Q: What does r2SCAN on HSE06 geometries give for the P_Si–As_Si center in low quartz (silica) (charge -1, spin 1/2, about C1 symmetry, nucleus: O with 1 Si at 1.57 Å and 1 As at 1.93 Å, 1.93 Å from the atom with the most spin) (remark: this charge is never the stable one; in a test radical the isotropic part was over 25% off the all-electron value)?
A: The ¹⁷O A_iso is -27.1 MHz and the anisotropic part b of the ¹⁷O hyperfine interaction (A∥ = a_iso + 2b) is -9.96 MHz.

Q: What does HSE give for Ga_Al in α-alumina (charge -1, spin 1/2, about C3 symmetry, nucleus: O with 4 Al at 1.86 to 1.99 Å, 3.2 Å from the atom with the most spin, mean of 3 alike) (remark: this charge is never the stable one)?
A: The ¹⁷O A_iso is -8.00 MHz, the anisotropic part b of the ¹⁷O hyperfine interaction (A∥ = a_iso + 2b) is -0.59 MHz, the ¹⁷O CQ is 2.29 MHz, the asymmetry of the EFG tensor is 0.42, the Voronoi spin population of the atom is 0.008 electrons and the local s-channel spin population (PAW-sphere projection) is 0.001 electrons.